Calculated properties

We ran DFT (r2SCAN) on the trigonal Sn₆CuAu₅(112̄0) surface (space group P3̄1m, trigonal) (thickness t = 11.2 Å) and found that its surface energy is 0.66 J m⁻².
When the trigonal Cu₂LaSrSb₂(112̄0) surface (space group P3̄m1, trigonal) (thickness t = 8.8 Å) is calculated with SG4 (remark: doubtful: it includes the strain energy of another functional's geometry), the surface energy is 1.04 J m⁻².
When the monoclinic K₄CsH₅(010) surface (space group C2/m, monoclinic) (thickness t = 8.1 Å) is calculated with PET-OMAD-S+D3(BJ) (machine-learned potential), the surface energy is 0.43 J m⁻².
We ran vdW-DF3-opt1 on the tetragonal In₅YLa₄(101) surface (space group P4/mmm, tetragonal) (thickness t = 11.2 Å) (remark: doubtful: it includes the strain energy of another functional's geometry) and found that its surface energy is 1.21 J m⁻².
When the hexagonal Ni₂La₂GeSi(112̄0) surface (space group P6̄m2, hexagonal) (thickness t = 6.1 Å) is calculated with MACE-MPA-0 (machine-learned potential), the surface energy is 1.17 J m⁻².
We ran DFT-PBEsol on the orthorhombic PdIrSi₂(010) surface (space group Pmc2₁, orthorhombic) (thickness t = 12.1 Å) and found that its surface energy is 2.10 J m⁻².
We ran DFT-PBEsol on the (101) surface of Cr2B (space group I4/mcm) (8.1 Å film) and found that its surface energy is 3.87 J m⁻².
When the (10-11) surface of TiMo2 (space group P-3m1) (8.9 Å film) is calculated with MS-B86bl (remark: doubtful: it includes the strain energy of another functional's geometry), the surface energy is 2.74 J m⁻².